Calculated properties

optB88-vdW//r²SCAN+rVV10 predicts that the reaction C8H18O3P* + H2O → OctPO3H2 + OH* at a full inhibitor layer of octylphosphonic acid (bound by OctPO3H2 + OH* → PC8H17O3* + H* + H2O; 5.0 per nm²) on amorphous HfO2 with 6.7 OH per nm² (1.19 nm² cell) (remark: r2SCAN+rVV10 missed its lab check on layers' densities and losses; one patch of a glass that a learned potential made; other bonds change too) has a reaction energy (from the separated reactants to the adsorbed products) of 0.09 eV, a reaction energy (from the separated reactants to the separated products) of 1.97 eV and a desorption energy of the gaseous product of 1.88 eV.